Simulation summary

WGe2 (I4/mmm), +1.5% uniaxial strain along [001] / DFT-PBEsol / average volume per atom 15.1 Å³/atom
ordered Ga0.75Al0.25Sb (No. 38) / HSE06@PBE / theoretical energy band gap 1.00 eV
BaAl2TiO6 (No. 123) / DFT-r2SCAN (remark: doubtful: it includes the strain energy of another functional's geometry) / E_form -2.83 eV per atom
ordered MoS0.5Se1.5 (No. 187), under biaxial strain of -1% in the (0001) plane / MACE-MPA-0+D3(BJ) (machine-learned potential) / energy difference ΔE with respect to the unstrained lattice 3.090 meV/atom / ⟨σ∥⟩ (tension positive) -2.586 GPa